{"formula": "α-quartz-type AsGaO4", "sg": "P3121", "case": "-2.4% uniaxial strain along [11-20]", "xc": "DFT-PBEsol", "calculated min. direct gap [eV]": 3.228}
{"formula": "Y6InAlN8", "sg": "P-42m", "xc": "hybrid DFT (HSE06)", "calculated min. direct gap [eV]": 1.754}